When strontium tin titanium oxide (Sr2SnTiO6) (P4/mmm, tetragonal) is calculated with LDA, the ΔEf is -3.09 eV atom⁻¹.
When palladium germanide (Pd2Ge) (P63/mmc, hexagonal) is calculated with r2SCAN, the ΔEf is -0.38 eV atom⁻¹.
When Al4AsSb3 (Cmmm, orthorhombic) is calculated with PBEsol, the ΔEf is 0.13 eV atom⁻¹.
When Hg3K2Ge2Te8 (C2, monoclinic) is calculated with PBE, the ΔEf is -0.32 eV atom⁻¹.
When InKH2O2 (Pm, monoclinic) is calculated with PBE (remark: doubtful: it includes the strain energy of another functional's geometry), the ΔEf is -1.03 eV atom⁻¹.
We ran rev-vdW-DF2 on SnPb2Sb2Te6 (R3m) and found that its ΔEf is -0.21 eV atom⁻¹.
We ran PBEsol on cobalt phosphide (Co2P) (Fm-3m, cubic) (remark: doubtful) and found that its ΔEf is -0.66 eV atom⁻¹. Experimentally, Co2P (anti-PbCl2 type, Pnma) has a formation enthalpy of -179.9 kJ/mol (from red phosphorus).
We ran PBEsol on intermetallic Zr4AlPb (P-6m2, hexagonal) and found that its ΔEf is -0.32 eV atom⁻¹.
We ran PBE on lithium tantalum niobium oxide (Li2TaNbO6) (R3, rhombohedral) and found that its ΔEf is -2.70 eV atom⁻¹.
When Ca2SSe (P-6m2, hexagonal) is calculated with LDA, the ΔEf is -2.15 eV atom⁻¹.
When bismuth ruthenium scandium oxide (Bi2RuScO6) (R3, rhombohedral) is calculated with PBEsol, the ΔEf is -1.71 eV atom⁻¹.
When potassium bismuth oxide (KBiO2) (P4mm, tetragonal) is calculated with PBE+D3(BJ), the ΔEf is -1.24 eV atom⁻¹.
We ran PBEsol+D3 on Al2Ga6SbAs7 (P3m1, trigonal) (remark: doubtful: it includes the strain energy of another functional's geometry) and found that its ΔEf is -0.29 eV atom⁻¹.
We ran rev-vdW-DF2 on GaB5N3As3 (P-6m2, hexagonal) (remark: doubtful) and found that its ΔEf is 0.50 eV atom⁻¹.
We ran r2SCAN on lithium indium iridium oxide (LiInIr4O8) (F-43m, cubic) (remark: doubtful: it includes the strain energy of another functional's geometry) and found that its ΔEf is -0.94 eV atom⁻¹.
We ran optB86b-vdW on titanium cobalt tin silicide (Ti3Co3SnSi2) (P-62m, hexagonal) and found that its ΔEf is -0.62 eV atom⁻¹.
When cubic CsHgCl3 (Pm-3m) is calculated with PET-OMAD-S (machine-learned potential), the ΔEf is -1.24 eV atom⁻¹.
We ran PBEsol on Ga3AlAs3P (Amm2) and found that its ΔEf is -0.35 eV atom⁻¹.
We ran r2SCAN on lithium gold arsenide (LiAu2As2) (I4/mmm, tetragonal) and found that its ΔEf is -0.08 eV atom⁻¹.
When manganese cobalt phosphide (MnCoP) (Pnma, orthorhombic) is calculated with r2SCAN+rVV10 (remark: doubtful: it includes the strain energy of another functional's geometry), the ΔEf is -0.68 eV atom⁻¹.
When TaVC (P-3m1) is calculated with MACE-MPA-0 (machine-learned potential), the ΔEf is -0.53 eV atom⁻¹.
We ran PBE+U on iron titanium manganese oxide (Fe4TiMnO8) (Imm2, orthorhombic) and found that its ΔEf is -2.06 eV atom⁻¹.
When cubic PbCsBr3 (Pm-3m, cubic) is calculated with PET-MAD-S 1.6+D3(BJ) (machine-learned potential), the ΔEf is -1.65 eV atom⁻¹.
We ran PW91 on stannite CuZn2InS4 (I-42m) (remark: doubtful: it includes the strain energy of another functional's geometry) and found that its ΔEf is -0.65 eV atom⁻¹.
When ZrSe2 (P42/nmc) is calculated with LDA (remark: doubtful: it includes the strain energy of another functional's geometry), the ΔEf is -1.12 eV atom⁻¹.
When TiNiSi4 (R-3m) is calculated with PBEsol, the ΔEf is -0.42 eV atom⁻¹.
We ran SevenNet-l3i5 (machine-learned potential) on CsKSnF6 (P3m1) and found that its ΔEf is -2.79 eV atom⁻¹.
When Pb2SnHfO6 (P4mm) is calculated with PBE, the ΔEf is -1.99 eV atom⁻¹.
When Si2CGe (Cm, monoclinic) is calculated with SevenNet-l3i5 (machine-learned potential) (remark: doubtful: it relaxed to a cell whose proportions differ from the given one's by over 8%), the ΔEf is 0.10 eV atom⁻¹.
We ran PBE on rubidium zirconium selenide (Rb4ZrSe4) (P-43m, cubic) (remark: doubtful: it includes the strain energy of another functional's geometry) and found that its ΔEf is -1.23 eV atom⁻¹.
We ran PBE on SiC (P63/mmc) and found that its ΔEf is 0.51 eV atom⁻¹. Experimentally, SiC (phase not stated) has a formation enthalpy of -65.3 kJ/mol (298 K).
When MgHfAs2 (R-3m) is calculated with LDA, the ΔEf is -0.79 eV atom⁻¹.